At the HSE06 level, neutral V_{Zn} (site 2 of 3) in Zr4NbZn5 (P4/mmm) (40-atom cell, from the pure elements) (remark: doubtful: it includes the strain energy of another functional's geometry) shows a formation energy E_f of 1.52 eV. According to MS-PBEl, Ba substituting for Cs (site 2 of 2) in Cs3As2Cl9 (P-3m1) (1 in 6) (remark: doubtful: it includes the strain energy of another functional's geometry) has a substitution energy E_sub of -0.98 eV.